elpasolite cesium silver antimony chloride; GGA-PBEsol; ε(0): 12.8
Ir3 Si1 [Pm-3m]; MACE-MPA-0 (machine-learned potential); lowest q = 0 optical phonon frequency ν_opt (minus sign if imaginary): -79.51 cm⁻¹